Calculated properties

gas-phase dissociation Te(OH)(OMe)⁺ → Te(OMe) + OH⁺ by ωB97M-V//ωB97X-D3(BJ) (remark: not checked against measurements) => dissociation energy at 0 K 7.67 eV
AsCl + Cl⁺ dissociation channel of isolated AsCl$_2$⁺ by ωB97M-V//ωB97X-D3(BJ) (remark: not checked against measurements) => dissociation energy at 0 K 7.55 eV